Crystal, Case, Method, Remark, "Change in adsorbate binding energy from the clean surface (positive = weakened, negative = strengthened) [eV]"
EtCp adsorbed on Ni/Si-terminated NiSi(111) precovered with 1.3 (EtCp) per nm², 1.54 nm² of surface per periodic cell, RPBE//rev-vdW-DF2, the same calculation in rev-vdW-DF2 missed its lab check on clean surfaces; the clean surface's cell may differ in width, 0.14